Crystal; Symmetry; Method; Result
Cr2Pd9Zn; P4/mmm; r²SCAN; "shortest Cr–Pd bond length 2.74 Å; shortest Pd–Pd bond length 2.74 Å; shortest Pd–Zn bond length 2.74 Å"
Ir3Ge4; C2/m; r²SCAN; shortest Ir–Ge bond length 2.38 Å
Sr3Sc2O5Br2; I4/mmm; r2SCAN+rVV10; "shortest Sc–O bond length 1.96 Å; shortest Sr–O bond length 2.55 Å; shortest Sc–Br bond length 3.05 Å"
ZrCoIrGa; F-43m; r²SCAN; "shortest Co–Ga bond length 2.70 Å; shortest Zr–Co bond length 2.70 Å; shortest Zr–Ir bond length 2.70 Å"
NiAlIrO6; P-31c; r2SCAN+U; "shortest Al–O bond length 1.88 Å; shortest Ir–O bond length 1.90 Å; shortest Ni–O bond length 2.05 Å"
Hf4InC2Se; P-6m2; r²SCAN; "shortest Hf–C bond length 2.29 Å; shortest Hf–Se bond length 2.75 Å; shortest Hf–In bond length 3.13 Å"
Ba7Ir(BO3)6; R-3; r²SCAN; "shortest B–O bond length 1.36 Å; shortest Ir–O bond length 2.03 Å; shortest Ba–O bond length 2.64 Å"
RbKLiAlF6; R-3m; r²SCAN; "shortest Al–F bond length 1.80 Å; shortest Li–F bond length 2.00 Å; shortest Rb–F bond length 2.81 Å; shortest K–F bond length 2.82 Å"